Simulation summary

According to BEEF-vdW, Cu(Si) (site 5 of 8) in 24R-silicon carbide (12.5% Cu doping) (remark: doubtful) has a net spin magnetic moment per cell of 0.120 Bohr magnetons and a highest spin moment of any atom of 0.032 Bohr magnetons.
According to DFT-r2SCAN, Cu(Zn) in lithium niobate-type zinc metagermanate (1 out of 8) has a net spin magnetic moment per cell of 1 Bohr magnetons and a highest spin moment of any atom of 0.662 Bohr magnetons.
At the N12 level, Cd(In) in rhombohedral InGa5BAs7 [R3m] (1 out of 4) (remark: doubtful: the moment doesn't fit the electron count, so bands are partly filled on this k-mesh) shows a net spin magnetic moment per cell of 0.557 Bohr magnetons and a highest spin moment of any atom of 0.070 Bohr magnetons.
According to DFT-r2SCAN, Br substituting for O (2-fold site) in Ba5V5O14 [P-3m1] (1 in 14) has a net spin magnetic moment per cell of 8 Bohr magnetons and a highest spin moment of any atom of 1.894 Bohr magnetons.
According to HLE17, Ba(Rb) in trigonal Rb2LiCrBr6 [P-3m1] (1 out of 6) has a net spin magnetic moment per cell of 10 Bohr magnetons and a highest spin moment of any atom of 3.577 Bohr magnetons.
At the EV93 level, In(Pb) in orthorhombic PbClBr [Pnma] (1 out of 8) shows a net spin magnetic moment per cell of 0.999 Bohr magnetons and a highest spin moment of any atom of 0.420 Bohr magnetons.
According to mBEEF, Be(Ge) in orthorhombic magnesium germanium nitride [Pna2_1] (1 out of 8) has a net spin magnetic moment per cell of 2 Bohr magnetons and a highest spin moment of any atom of 0.353 Bohr magnetons.
According to rVV10, Se(I) (site 3 of 6) in trigonal magnesium iodide (MgI2) [P3m1] (1 out of 24) has a net spin magnetic moment per cell of 1 Bohr magnetons and a highest spin moment of any atom of 0.464 Bohr magnetons.
At the GAM level, Te(Cl) in cubic thallium hexachloroplatinate (Tl2PtCl6) [Fm-3m] (1 out of 24) shows a net spin magnetic moment per cell of 1 Bohr magnetons and a highest spin moment of any atom of 0.414 Bohr magnetons.
At the DFT (LDA) level, Re(Si) in hexagonal silica (SiO2) [P6_322] (1 out of 12) shows a net spin magnetic moment per cell of 1 Bohr magnetons and a highest spin moment of any atom of 0.705 Bohr magnetons.
At the r2SCAN+D3(BJ) level, V(Ga)⁰ (site 5 of 5) in monoclinic Ga5AlN6 [Pm] (supercell size: 24 atoms) shows a net spin magnetic moment per cell of 3 Bohr magnetons and a highest spin moment of any atom of 0.630 Bohr magnetons.
At the DD-RSH-CAM level, Ga substituting for Zn (site 4 of 4) in Zn6SSe5 [R3] (1 in 24) (remark: doubtful) shows a net spin magnetic moment per cell of 1 Bohr magnetons.
According to DFT (LDA), Pb(Na) (site 1 of 2) in rhombohedral Na2LiIrCl6 [R3] (1 out of 8) has a net spin magnetic moment per cell of 0.997 Bohr magnetons and a highest spin moment of any atom of 0.164 Bohr magnetons.
According to rVV10, V(H)⁰ (site 3 of 4) in triclinic H4MnPO5F [P-1] (supercell size: 24 atoms) has a net spin magnetic moment per cell of 9 Bohr magnetons and a highest spin moment of any atom of 4.299 Bohr magnetons.
At the vdW-DF-C09 level, Mn(Ti) (3-fold site) in Ti4AlN3 MAX phase (4.17% Mn doping) (remark: doubtful: the moment doesn't fit the electron count, so bands are partly filled on this k-mesh) shows a net spin magnetic moment per cell of 1.988 Bohr magnetons and a highest spin moment of any atom of 1.860 Bohr magnetons.
According to DFT (LDA), Re(Ge) (site 1 of 2) in orthorhombic germanium diselenide (GeSe2) [Fdd2] (1 out of 12) has a net spin magnetic moment per cell of 1 Bohr magnetons and a highest spin moment of any atom of 0.494 Bohr magnetons.
According to DFT-r2SCAN, Si(P) in triclinic LiMnPO5 [P-1] (1 out of 4) has a net spin magnetic moment per cell of 1 Bohr magnetons and a highest spin moment of any atom of 2.446 Bohr magnetons.
At the DFT-PBEsol level, Ga(Al) (next to 9 Al and 3 Ni) in trigonal nickel monoaluminide (NiAl) [P-3m1] (1 out of 27) (remark: doubtful: the cells may be in different spin or electronic states, so their differences needn't come from the stated change) shows a net spin magnetic moment per cell of 6.241 Bohr magnetons.
According to HLE17, Li(Pt) in 1T-platinum disulfide (1 out of 9) (remark: doubtful: the moment doesn't fit the electron count, so bands are partly filled on this k-mesh) has a net spin magnetic moment per cell of 2.481 Bohr magnetons and a highest spin moment of any atom of 0.271 Bohr magnetons.
At the r2SCAN+rVV10 level, As(O) in delafossite silver aluminate [R-3m] (1 out of 14) shows a net spin magnetic moment per cell of 1 Bohr magnetons and a highest spin moment of any atom of 0.334 Bohr magnetons.
At the TASK level, Pb(Bi) in rhombohedral double perovskite Ba2BiTaO6 (1 out of 4) (remark: doubtful) shows a net spin magnetic moment per cell of 0.408 Bohr magnetons and a highest spin moment of any atom of 0.114 Bohr magnetons.
At the DFT (LDA) level, Sb substituting for Zn in CdHg2ZnTe4 [P-42m] (1 in 4) (remark: doubtful) shows a net spin magnetic moment per cell of 0.000 Bohr magnetons and a highest spin moment of any atom of 0.000 Bohr magnetons.
According to r2SCAN+D3(BJ)-ATM, V(La)⁰ in orthorhombic CsLa2CuSe4 [Cmcm] (supercell size: 32 atoms) has a net spin magnetic moment per cell of 3 Bohr magnetons and a highest spin moment of any atom of 0.286 Bohr magnetons.
According to AM05, Sb(In)⁰ (site 3 of 5) in monoclinic In5P2Sb3 [Cm] (supercell size: 40 atoms) (remark: doubtful) has a net spin magnetic moment per cell of 0.220 Bohr magnetons and a highest spin moment of any atom of 0.032 Bohr magnetons.
According to DFT-PBEsol, Ni(Al) in tetragonal MnFe2Al [I4/mmm] (1 out of 8) (remark: doubtful: the moment doesn't fit the electron count, so bands are partly filled on this k-mesh) has a net spin magnetic moment per cell of 2.171 Bohr magnetons and a highest spin moment of any atom of 2.155 Bohr magnetons.
At the DFT-HSE06 level, Cu(V) in spinel ZnV2O4 (1 out of 8) (remark: not the ground state; doubtful) shows a net spin magnetic moment per cell of 12 Bohr magnetons and a highest spin moment of any atom of 1.848 Bohr magnetons.
At the DFT-PBEsol level, Cu(i)⁰ in vacancy-ordered double perovskite potassium hexachlorotitanate (supercell size: 36 atoms) shows a net spin magnetic moment per cell of 1 Bohr magnetons and a highest spin moment of any atom of 0.246 Bohr magnetons.
According to TASK, B(i)⁰ in monoclinic GaAlBAs3 [Cm] (supercell size: 36 atoms) (remark: doubtful) has a net spin magnetic moment per cell of 0.018 Bohr magnetons and a highest spin moment of any atom of 0.013 Bohr magnetons.
According to r2SCAN+rVV10, Nb(Hf) in orthorhombic SrPbHf2O6 [Amm2] (1 out of 6) has a net spin magnetic moment per cell of 1 Bohr magnetons and a highest spin moment of any atom of 0.453 Bohr magnetons.
According to DFT-r2SCAN, Ni(Cu) in monoclinic Ba2Cu2Cd2S5 [C2/m] (1 out of 6) has a net spin magnetic moment per cell of 1 Bohr magnetons and a highest spin moment of any atom of 0.814 Bohr magnetons.
At the r2SCAN+rVV10 level, Mn substituting for Cd (site 5 of 5) in Cd8Se3Te5 [Cm] (1 in 16) shows a net spin magnetic moment per cell of 5 Bohr magnetons and a highest spin moment of any atom of 4.468 Bohr magnetons.
At the MS1 level, Cd substituting for In in NaAg2InCl6 [R3] (25% Cd) (remark: doubtful) shows a net spin magnetic moment per cell of 0.995 Bohr magnetons.